Calculated properties

## PdNi in R-3m, (0001) in-plane biaxial strain of -2%
WC results
magnetic moment: 0.51 μB/atom

## In4SeS3 in Pm
GW (G0W0 from PBE) results
calculated E_g^dir: 2.025 eV

## HfSn3O8 in C222, (001) in-plane biaxial strain of -2.25%
DFT (r2SCAN) results
atomic volume: 13.5 Å^3/atom

## HfSiC2 in P63mc
DFT (PBEsol) results
remark: doubtful
average electronic part of the relative permittivity: 12.78
mean long-wavelength refractive index: 3.574

## Ba2TiPbO6 in Amm2, +3.6% equibiaxial strain in (100), other strain components zero
DFT (PBEsol) results
harmonic average of the effective mass of holes over crystal directions: 1.346 m_0
strain energy: 21.61 meV per atom
average in-plane normal stress (+ tensile, − compressive): 6.319 GPa

## Y2CoP3 in P6/mmm
DFT (PBE) results
magnetic moment: 0.00 μB/atom

## Sn5SbAs6 in Cm, (100) in-plane biaxial strain of -1%
PET-OMAD-S (machine-learned potential) results
strain energy: 0.836 meV per atom
average in-plane normal stress (+ tensile, − compressive): -0.555 GPa

## MnNi3O4 in P2/m, -1% biaxial strain in the (001) plane
DFT (PBEsol) results
calculated E_gap: 0.00 eV

## Pb2SnHfO6 in R3m, -3% [11-20] uniaxial strain
PET-MAD-S 1.6 (machine-learned potential) results
atomic volume: 13.9 Å^3/atom

## Ga2B3N4P in R3m
PBE+D3(BJ) results
atomic volume: 9.1 Å^3/atom

## NaCl-type strontium telluride, (001) in-plane biaxial strain of -1.5%
SCAN results
harmonic average of the effective mass of holes over crystal directions: 0.371 m_0
strain energy: 5.362 meV per atom
average in-plane normal stress (+ tensile, − compressive): -1.551 GPa

## hexagonal FeSe in P63/mmc
DFT (PBE) results
C13: 45.98 GPa
C33: 152.3 GPa
C44: 32.86 GPa
max. atomic spin moment m_s: 2.350 μ_B
VRH Poisson's ratio: 0.299
polycrystalline longitudinal sound velocity: 4.262 km/s

## WHfO4 in Cmmm
DFT (PBE) results
longest W bond length in the first coordination shell: 2.071 Å

## W2CrN3 in P-6m2, 4 GPa
DFT (PBE) results
D(E) averaged from about 0.2 eV below to about 0.2 eV above E_F: 0.637 states/eV per atom

## Hf2N2O in Cmc21, on the lattice of Ti2N2O
DFT (PBE) results
average electronic part of the relative permittivity: 4.826
mean long-wavelength refractive index: 2.197

## ZrTiN2 in P-6m2, +1.5% biaxial strain in the (0001) plane
DFT (PBEsol) results
remark: without LO-TO splitting
maximum zone-center phonon frequency (no LO-TO splitting): 672 cm-1

## K2NaMn2O4 in Fddd
PBE+U results
formation energy: -1.76 eV atom⁻¹

## L12 Ni3Ge in Pm-3m
DFT (LDA) results
remark: without LO-TO splitting
maximum zone-center phonon frequency (no LO-TO splitting): 303 cm-1

## WMo2VSO7 in Cm
r²SCAN+rVV10 results
remark: doubtful
D(E) averaged from about 0.4 eV below to about 0.4 eV above E_F: 0.190 states/eV per atom

## Hf2SnSiO8 in I-4m2
B3LYP results
calculated E_gap: 5.62 eV

## beta-tridymite silica in P63/mmc, -2.4% [11-20] uniaxial strain
PBE0@PBE results
calculated E_gap: 7.90 eV
lab value: unstrained SiO2 (amorphous, fused silica): band gap 8.9 eV

## 1T-tin disulfide
PBEsol+D3 results
min. optical phonon freq. at Γ (imag. as negative): 207.8 cm-1

## rock-salt calcium sulfide in Fm-3m
hybrid DFT (HSE06) results
calculated E_gap: 3.61 eV
lab value: band gap 4.4 eV

## Sn2CO6 in C222
DFT (PBEsol) results
atomic volume: 16.4 Å^3/atom